Computed values

We ran GGA-PBEsol on ordered InP0.5Sb0.5 (I-42d) (remark: without LO-TO splitting) and found that its highest phonon wavenumber at q = 0 (without LO–TO splitting) is 307 cm-1.